Computed values

| Formula | Symmetry | Theory | Remark | Energy of mixing from GaP and GaSb in the F-43m structure [meV/atom] |
|---|---|---|---|---|
| Ga2SbP | P-4m2 | HSE | doubtful: it includes the strain energy of another functional's geometry | 80.49 |